[optB88-vdW//r2SCAN+rVV10] H-terminated Si(100)-(2×1), one H per surface dimer atom, reaction SiH2I2 → SiH2I* + I* (opening one of the surface's Si-Si bonds), 1.18 nm² surface unit cell (remark: not checked against measurements): reaction energy (from the separated reactants to the adsorbed products) = -0.48 eV
[PBE0-D3(BJ)] gaseous Ga(iPr)3: dipole moment = 0.34 D, HOMO energy = -6.44 eV, computed HOMO-LUMO gap = 5.68 eV, zero-point energy = 730.8 kJ/mol, standard entropy at 298 K = 516 J/(mol K), harmonic wavenumber of the strongest infrared band = 3010 cm-1
[r2SCAN + T-matrix and Boltzmann transport] β-Ga2O3, calcium substituting for gallium (Ca_Ga), 1×10²⁰ defects per cm³ on octahedral gallium sites, each of charge -1, ignoring scattering by free electrons and holes, mean over crystal directions (remark: this method missed its lab check on dopants that give free carriers): lattice thermal conductivity at 300 K (with only the defect's mass change) = 18.4 W/(m K)
[r2SCAN] polar orthorhombic (Pca21) HfO2 with Sc on 6.25% of the cation sites and compensating vacancies on 1.56% of the O sites, (001) film, -3% biaxial strain, one Hf30Sc2O63 SQS (remark: not checked against measurements): lattice constant a = 5.083 Å, lattice constant b = 4.879 Å, lattice constant c = 5.172 Å
[rev-vdW-DF2] Re on Mo's site in free-standing monolayer 2H-MoSe2 (remark: such values missed their lab check): transition level above valence band (+1/0) = 1.01 eV, transition level below conduction band (+1/0) = 0.48 eV, transition level relative to the vacuum level (+1/0) = -4.52 eV, transition level above valence band (0/-1) = 1.64 eV, transition level below conduction band (0/-1) = -0.14 eV, transition level relative to the vacuum level (0/-1) = -3.90 eV
[RPBE//r2SCAN+rVV10] Mo(110) + 14.3 S/nm² (adsorbed on the bare surface), reaction 1/2 S2(g) → S(surface), surface unit cell of 0.84 nm² (remark: r2SCAN+rVV10 missed its lab check; a rebuilt layer, which a real surface needn't reach): mean reaction energy (from zero up to this coverage) = -2.04 eV, mean reaction energy (from 10.7 per nm² up to this coverage) = -0.62 eV
[r2SCAN] baddeleyite-type HfO2, complex formed by nitrogen substituting for oxygen and a hydrogen interstitial (N_O–H_i), 3-fold Hf-coordinated O site, mean distance 2.08 Å, total magnetic moment 1 μB for q = +3 and 0 μB for q = +2, metastable configuration for q = +3 (remark: it has rearranged away from the named sites; one charge is never the lowest (negative U); the pair isn't bound at some charges; one charge would lose its carrier to a band; such energies were too low in their lab check): vertical emission energy if radiative (electron capture at charge +3) = 3.45 eV
[r2SCAN + T-matrix and Boltzmann transport] rhombohedral zinc indium gallium oxide (ZnInGaO4) (R3m), nitrogen substituting for oxygen (N_O), ordered model, neutral defect with 1 unpaired electron, O site with 3 Ga and 1 Zn nearest neighbors, isotropic average (remark: this method missed its lab check; leaves out scattering by the defect's spin or reorientation; the real, disordered material conducts heat much less well): threshold defect concentration (lowering the lattice thermal conductivity at 300 K by 10%) = 6.7e+20 cm⁻³
[optB88-vdW//rev-vdW-DF2] Al(CH2CHCH2)(C2H5)2(ads) → Al(C2H5)2(ads) + CH2CHCH2(ads) on mixed-terminated (Al/Rh) RhAl(110) (remark: this method puts whole depositions too far uphill): reaction energy (each species adsorbed separately) = -0.30 eV
[LAK on r2SCAN geometries] amorphous oxide with a metal composition of In:Ga:Zn = 1:3:2, In atom (bonded to 5 O; 3.88 Å from the defect) at an O vacancy holding two H (charge +2; as one H on metal and a hydroxyl; the missing O was bonded to 2 In, 1 Ga and 1 Zn; nearest metals Ga at 1.7 Å, In at 2.2 Å, Zn at 2.6 Å, In at 2.7 Å and Ga at 3.7 Å) (remark: such values missed their lab check, which had only other elements; a learned potential made the glass): quadrupole coupling C_Q of ¹¹⁵In = -251 MHz
[ωB97X-D3(BJ)] gaseous GeMe3(NEt2)⁺, doublet, cation of: (diethylamino)trimethylgermane: Ge-C distance (center to ligand) = 1.933 Å, Ge-N distance = 1.976 Å, smallest C-Ge-C angle = 114 degrees, largest C-Ge-C angle = 116 degrees, smallest C-Ge-N angle = 102 degrees, largest C-Ge-N angle = 105 degrees
[PBEsol] α-Ta, diffusion of interstitial hydrogen, path: the lowest for long-range travel (remark: this method missed its lab check): migration volume (positive if pressure raises the barrier) = 0.1 Å³, slope of the migration barrier with tensile biaxial strain in the (110) plane (minimum over orientations) = -38 meV/%, slope of the migration barrier with tensile biaxial strain in the (110) plane (maximum over orientations) = 7 meV/%, slope of the migration barrier with tensile strain under uniaxial stress along [100] (minimum over orientations) = -22 meV/%, slope of the migration barrier with tensile strain under uniaxial stress along [100] (maximum over orientations) = 10 meV/%
[HSE06 on r2SCAN geometries] amorphous-phase In2O3, O atom (bonded to 4 In at 2.07 to 2.36 Å), quenched, defect-free, sample ID 2 (remark: such values missed their lab check; a learned potential made the glass): quadrupole coupling C_Q of ¹⁷O = 3.05 MHz
[ωB97M-V//ωB97X-D3(BJ)] the gas-phase dissociative ionization e⁻ + Mo(EtCp)(NO) → Mo(NO) + EtCp⁺ + 2 e⁻ (remark: not checked against measurements; a ground state's spin is unsure; spin-contaminated): thermochemical threshold energy at 0 K = 11.57 eV
[HSE06 on r2SCAN+rVV10 geometries] 180° domain wall on the (10-10) plane in wurtzite ZnO, (10-10) inversion domain boundary, IDB* structure, εxx = εyy = -1% with z ∥ c (remark: not checked against measurements): wall energy = 152.2 mJ/m², barrier for the whole wall to move one step = 262.6 mJ/m²
[RPBE//rev-vdW-DF2] atomic Si overlayer on Mo3Si(110), Si-terminated surface, 1.35 nm² surface supercell (remark: not checked against measurements): mean formation energy per adsorbate (0.7 per nm², against SiH4(g) and H2(g)) = -0.29 eV, mean formation energy per adsorbate (3.0 per nm², against SiH4(g) and H2(g)) = -0.32 eV, mean formation energy per adsorbate (5.9 per nm², against SiH4(g) and H2(g)) = -0.28 eV, mean formation energy per adsorbate (8.9 per nm², against SiH4(g) and H2(g)) = -0.14 eV, mean formation energy per adsorbate (11.8 per nm², against SiH4(g) and H2(g)) = -0.06 eV, mean formation energy per adsorbate (14.8 per nm², against SiH4(g) and H2(g)) = 0.02 eV